DFT results

Ta5Au [Cmmm]
functional: PBEsol
average volume per atom: 17.4 Å3/atom